First-principles data

At the HSE06 hybrid DFT level, an Al monovacancy in tetragonal Cu2InAlSe4 (No. 82) shows an ε(-/2-) − Ev of 0.79 eV, an Ec − ε(-/2-) of 0.68 eV, an ε(2-/3-) − Ev of 1.18 eV and an Ec − ε(2-/3-) of 0.28 eV.
According to r2SCAN meta-GGA, the (001) surface of tetragonal CaLaSn (No. 139) (top layer La, then Sn) has a surface formation energy of 0.64 J/m^2.
According to r2SCAN with HSE06 band edges, a substitutional F impurity at the S site in monoclinic NdEr3S6 (No. 11) (site 2e at 0.48 0.25 0.11) (remark: further charges may be stable; 4f levels left out) has an ε(+/0) − Ev of 1.76 eV and an Ec − ε(+/0) of 0.04 eV.
At the HSE06 hybrid DFT level, a defect pair of a N interstitial and a substitutional As impurity at the N site in wurtzite GaN (No. 186) (remark: As_N–N_i(+3) has rearranged away from the named sites) shows a metastable ε(3+/2+) − Ev of 1.55 eV and a metastable Ec − ε(3+/2+) of 1.65 eV.
At the HSE06 hybrid DFT level, W hopping between interstitial positions in zinc-blende BN (charge state +2) (remark: r2SCAN's value in the smaller cell, where this and the later corrections are taken, differs from the larger cell's by 0.29 eV; this method missed its lab check) shows a barrier to long-range migration in 3D of 2.17 eV.
According to r2SCAN meta-GGA, the (100) surface of tetragonal In4GeS3 (No. 139) (top layer In4GeS3, then In4GeS3) has a work function φ of 4.21 eV.
At the r2SCAN meta-GGA level, a neutral F monovacancy in rhombohedral K2PbBe2F8 (No. 166) (site 18h at 0.16 0.84 0.57, F-rich) shows a formation energy without structural relaxation of 6.72 eV and a change in net magnetisation of 1 μB.
According to r2SCAN meta-GGA, the (10-11) surface of rhombohedral Mn2S3 (No. 148) (top layer a half-occupied layer of S, then a half-occupied layer of Mn, a half-occupied layer of S and S) has a work function φ of 5.86 eV.
According to r2SCAN with HSE06 band edges, a Hf interstitial in monoclinic Li2HfO3 (No. 15) (remark: further charges may be stable) has an ε(-/2-) − Ev of 5.73 eV and an Ec − ε(-/2-) of 0.29 eV.
According to r2SCAN meta-GGA, the (103) surface of orthorhombic LaNi2Al5 (No. 71) (top layer Ni, then LaAl5) has a work function φ of 4.09 eV.
At the r2SCAN meta-GGA level, a defect pair of a substitutional Fe impurity at the Ga site and a substitutional C impurity at the O site in β-Ga2O3 (No. 12) (remark: the host may rearrange around C_O–Fe_Ga(+5); C_O–Fe_Ga(+5) may not be converged) shows a metastable ε(5+/4+) − Ev of 1.26 eV.
According to r2SCAN+rVV10, the (101) surface of triclinic AuPS4 (No. 2) (top layer S, then 2 S) has a scalar surface stress ½ Tr f (positive if tensile) of -0.1 N/m.